Computed values

LAK on r2SCAN geometries gives Y-doped InSb (F-43m, 4.5×10²⁰ cm⁻³, 3.12% of In sites substituted) (periodic array of neutral dopants, at the undoped r2SCAN+rVV10 lattice, no spin-orbit coupling) (remark: not checked against measurements) a mean position above E_v of the Y d level in the conduction band of 1.68 eV, a lowest energy of the yttrium d level in the conduction band, referenced to the top of the valence band of 1.51 eV, an upper edge of the yttrium d resonance in the conduction band with respect to the valence-band maximum of 1.85 eV, an occupancy of the Y d level in the conduction band of 0.0 % and an Y contribution to the Y d-derived level in the conduction band of 35 %.